First-principles data

We ran HSE06 on r2SCAN geometries on an O atom (bonded to 1 Ga and 2 Zn; 3.24 Å from the defect) at an O vacancy holding one H (charge +1; as H on metal; the missing O was bonded to 2 Ga and 2 Zn; nearest metals Ga at 1.7 Å, Zn at 2.5 Å, Zn at 2.7 Å, Zn at 3.4 Å and Ga at 3.6 Å) in amorphous gallium-zinc oxide (1:2 Ga:Zn) (remark: such values missed their lab check; a learned potential made the glass; includes a lasting rearrangement of the glass) and found that its C_Q (e²qQ/h) of ¹⁷O is 2.78 MHz.

When the reaction Hf(NO3)4 → HfN4O12* (with its ring open) at a full inhibitor layer of bis(dimethylamino)dimethylsilane (bound by SiMe2(NMe2)2 → SiC6H17N2* + ½ H2; 1.9 per nm²) on clean Ru(0001) (1.57 nm² cell) is calculated with optB88-vdW//r2SCAN+rVV10 (remark: not checked against measurements; the inhibitors move aside, over an unknown barrier), the apparent activation energy relative to the separated reactants is -2.45 eV, the activation barrier from the adsorbed state is 0.20 eV and the ΔE_r for forming the adsorbed products from the non-interacting reactants is -3.53 eV.

When Cu segregated to the Σ3 (111)[1-10] symmetric tilt GB in body-centred cubic Mo (substituting for Mo, 5.82 solute atoms per nm²) is calculated with r2SCAN + Landauer transport (remark: this method missed its lab check on pure metals' clean boundaries; may not be converged), the solute-induced increase in specific grain boundary resistance is -0.156 fΩ m², the Sharvin-corrected specific resistance is 0.630 fΩ m², the mean reflection coefficient for electrons is 43.3 % and the ballistic Landauer conductance per unit area is 0.6874 ×10¹⁵ S/m².

When manganese-doped Hf0.5Zr0.5O2, antipolar orthorhombic phase (Pbca), 6.25% of cation sites doped, 3.12% of oxygen sites vacant as compensation (stress-free, one quasi-random Hf15Zr15Mn2O62 cell) is calculated with r2SCAN+rVV10, the CN_eff(Mn) is 5.5, the d_mean(Mn), bond length is 2.175 angstrom, the CN_eff(Hf) is 6.7, the d_mean(Hf), bond length is 2.122 angstrom, the CN_eff(Zr) is 6.7 and the d_mean(Zr), bond length is 2.146 angstrom.

When CH3C adsorbate on the aluminum-terminated (001) face of θ-CuAl2 is calculated with rev-vdW-DF2, the net Bader charge of the adsorbate is -1.98 e, the ΔΦ upon adsorption (1 adsorbate per 1.46 nm²) is -0.01 eV and the ω_max of the adsorbate (harmonic) is 2946 cm⁻¹.

When L12 TaRh3 (Pm-3m) (r2SCAN structure) is calculated with LAK, the ρλ at constant λ is 10.2 ×10⁻¹⁶ Ω m².

We ran DFT (r2SCAN) on the Si–H complex (Si(Zr)–H(i)) in monoclinic ZrO2 (charge +1) and found that its Q_O (Bader, single atom at r = 1.2 Å from the defect centre) is -1.52 e, its Q_O (Bader, single atom at r = 1.9 Å from the defect centre) is -1.40 e, its O Bader charge (mean of 2 atoms, 2.2 Å from defect centre) is -1.51 e, its Q_O (Bader, single atom at r = 2.5 Å from the defect centre) is -1.29 e, its Q_O (Bader, single atom at r = 2.6 Å from the defect centre) is -1.48 e and its Q_O (Bader, single atom at r = 2.7 Å from the defect centre) is -1.30 e.

We ran hybrid DFT (HSE06) on the Al–N complex (Al(Hf)–N(O)) in ordered Hf0.5Zr0.5O2 (Pc) (an ordered alloy, in its lowest form at each charge) (remark: the pair may not be bound; the supercell may bias an open shell's anisotropy; its two charges lie on unlike sites or axes; not checked against measurements) and found that its (+1/-2) charge transition level above the VBM at -1.5% hydrostatic volume change is 2.446 eV, its (+1/-2) charge transition level above the VBM at +1.5% hydrostatic volume change is 2.466 eV, its (+1/-2) charge transition level above the VBM at -2% biaxial strain in the (001) plane is 2.415 eV, its (+1/-2) charge transition level above the VBM at -1% strain under uniaxial stress along [100] is 2.437 eV and its (+1/-2) charge transition level above the VBM at +1% strain under uniaxial stress along [100] is 2.468 eV.

We ran ωB97M-V//ωB97X-D3(BJ) on gas-phase decomposition of the AlCl(OSiH3)⁻ anion to SiH3O⁻ and neutral AlCl (remark: not checked against measurements) and found that its reaction energy for dissociation at 0 K is 2.55 eV.

We ran ωB97M-V//ωB97X-D3(BJ) on the gas-phase ion-pair formation e⁻ + Ti(allyl)Cl3 → TiCl3⁻ + allyl⁺ + e⁻ (remark: not checked against measurements; far from the other functionals) and found that its thermochemical onset at 0 K is 7.47 eV.

We ran rev-vdW-DF2 on r2SCAN+rVV10 geometries on the reaction Si-H + HCl → Si-Cl + H2 of one molecule with one Si-H bond in hydrogenated amorphous silicon carbide (a-SiC:H, 42 at.% H, Si40C44H60 cell) (at one 1.51 Å bond picked as typical, with the attacked Si bonded to 1 H and 3 C, and the leaving H to 1 Si) (remark: barely checked against measurements; the glass is a bond-switching model; probably about 0.2 eV too low, to judge by coupled cluster on molecules) and found that its saddle-point energy (isolated molecule + pristine glass taken as zero) is 1.53 eV and its E_act with respect to the molecule's most favorable state next to the bond is 1.41 eV.

We ran ωB97M-V//ωB97X-D3(BJ) on the gas-phase dissociative electron attachment e⁻ + Zn(NEtMe) → Zn + NEtMe⁻ (remark: not checked against measurements) and found that its thermochemical onset at 0 K is -0.22 eV.

We ran HSE06 on r2SCAN geometries on an O atom (bonded to 1 In, 1 Ga and 1 Zn; 3.00 Å from the defect) at an O vacancy holding one H (charge -1; as H on metal; the missing O was bonded to 1 In, 1 Ga and 2 Zn; nearest metals Zn at 1.9 Å, Zn at 1.9 Å, In at 2.5 Å, Ga at 2.9 Å and In at 3.4 Å) in amorphous In-Ga-Zn-O (In:Ga:Zn = 1:1:2) (remark: such values missed their lab check; a learned potential made the glass; it may ionize in a larger cell; metals trap two of the electrons, and in HSE06 such forms are almost never as stable as charge +1; includes a lasting rearrangement of the glass) and found that its C_Q (e²qQ/h) of ¹⁷O is 4.14 MHz.

We ran LAK on r2SCAN geometries on an In atom (neighbours O at 2.03, 2.11, 2.15 and 2.27 Å; H at 1.83 Å; nearest metal Ga at 3.04 Å; 1.83 Å from the defect) at interstitial H (charge -1; as H on metal; nearest metals In at 1.8 Å, In at 2.0 Å, Ga at 2.4 Å, In at 2.9 Å and In at 3.5 Å) in amorphous indium-gallium oxide (3:1 In:Ga) (remark: such values missed their lab check, which had only other elements; a learned potential made the glass; usually not the lowest form at this charge; includes a lasting rearrangement of the glass; the sign means little, as η is near 1) and found that its ¹¹⁵In C_Q is -287 MHz and its quadrupolar asymmetry parameter η_Q is 0.89.

We ran hybrid DFT (HSE06) on a vacancy of Se beside a vacancy of Se across the layer in free-standing monolayer 1T-SnSe2 (remark: such values missed their lab check) and found that its E(+2/+1) - E_VBM is 0.18 eV, its E_CBM - E(+2/+1) is 1.34 eV, its (+2/+1) charge transition level relative to the vacuum level is -6.40 eV, its E(+1/0) - E_VBM is 0.71 eV, its E_CBM - E(+1/0) is 0.81 eV and its (+1/0) charge transition level relative to the vacuum level is -5.87 eV.

We ran hybrid DFT (HSE06) on N on an outer site of S in free-standing monolayer TiS3 (remark: the carrier is lower when delocalised; such values missed their lab check) and found that its E(+1/0) - E_VBM is -0.27 eV, its E_CBM - E(+1/0) is 1.36 eV and its (+1/0) charge transition level relative to the vacuum level is -6.03 eV.

We ran scalar-relativistic Hartree-Fock on a free pair of neutral selenium and antimony atoms (lowest electronic state found, classical scattering by the repulsive part of the potential, by centre-of-mass energy) (remark: not checked against measurements) and found that its momentum-transport cross section for collisions at 100 eV is 5.00 Å², its momentum-transport cross section for collisions at 300 eV is 3.12 Å², its momentum-transport cross section for collisions at 1000 eV is 1.74 Å² and its momentum-transport cross section for collisions at 3000 eV is 0.906 Å².

When the gas-phase reaction Rh(iPr-amd)3 → Rh(iPr-amd)2 + iPr-amd (iPr-amd: N,N'-diisopropylacetamidinato) is calculated with a collision-limit estimate on ωB97M(2)//PBE0-D3(BJ) (remark: not checked against measurements), the upper limit of log10 k∞ (k∞ in s⁻¹) at 200 °C is -8.6, the upper limit of log10 k∞ (k∞ in s⁻¹) at 300 °C is -3.0 and the upper limit of log10 k∞ (k∞ in s⁻¹) at 400 °C is 0.9.

We ran scalar-relativistic r2SCAN on a free pair of neutral helium and silver atoms (lowest electronic state found, relative to the separate atoms) (remark: not checked against measurements) and found that its interaction energy at a separation of 0.3 Å is 829.3 eV, its interaction energy at a separation of 0.35 Å is 573.1 eV, its interaction energy at a separation of 0.4 Å is 402.7 eV, its interaction energy at a separation of 0.45 Å is 288.3 eV, its interaction energy at a separation of 0.5 Å is 210.4 eV and its interaction energy at a separation of 0.6 Å is 118.5 eV.

We ran PBEsol + a Boltzmann size-effect model on LiIr (P-6m2) (averaged over orientations, single crystal with fully diffuse surfaces) (remark: not checked against measurements; its bulk resistivity comes from a calculation that missed its lab check) and found that its thin-film resistivity at 295 K and 5 nm thickness is 820 μΩ-cm, its thin-film resistivity at 295 K and 10 nm thickness is 590 μΩ-cm, its thin-film resistivity at 295 K and 20 nm thickness is 468 μΩ-cm and its thin-film resistivity at 295 K and 50 nm thickness is 397 μΩ-cm.

When the reaction Al(HCOO)2* + F* + HCOOH(g) → Al(HCOO)3* + HF(g) at a top Al atom (originally bonded to 4 F and 2 O) on amorphous AlOF (in a rebuilt form of the surface, 1.39 nm² cell) is calculated with ωB97M-V//r2SCAN+rVV10 (remark: not checked against measurements; a state may be metastable; one site of one small amorphous model), the ΔE of ligand uptake is 0.62 eV.

When a supported Ta_5 cluster on bare TaC(100) (lowest form found, unreacted with the surface) is calculated with r2SCAN+rVV10 (remark: this method missed its lab check; rests on an intact structure that is metastable against reacting with the surface), the reaction energy for dissociation into adsorbed fragments of 3 and 2 atoms is 2.97 eV.

When the reaction In(CH3)3(g) → In(CH3)2* + CH3* (dissociative adsorption; In(CH3)2 goes to the As atom and CH3 to the Ga atom) at two bonded surface atoms (bare Ga and bare As) on bare GaAs(111)A(2×2) slab (1.66 nm² cell) is calculated with r2SCAN+rVV10 (remark: not checked against measurements), the adsorption energy prior to reaction, negative for binding is -0.79 eV and the energy of reaction, from isolated reactants to product is -1.67 eV.

When a free-standing 0.67 nm thick (111) film of Ir (Fm-3m) (3 atomic layers, with 7.8 Cl atoms/nm² adsorbed in an ordered layer on the top face, 300 K, current along [1-21]) is calculated with PBEsol + non-self-consistent spin-orbit coupling on rescaled r2SCAN geometries (remark: not checked against measurements; the adsorbed atoms are so close that they probably repel and overlap), the width-normalised ballistic conductance for a chemical potential shift of -0.2 eV is 13.7 G₀/nm, the width-normalised ballistic conductance for a chemical potential shift of -0.1 eV is 13.9 G₀/nm, the width-normalised ballistic conductance for a chemical potential shift of +0.1 eV is 13.4 G₀/nm and the width-normalised ballistic conductance for a chemical potential shift of +0.2 eV is 13.2 G₀/nm.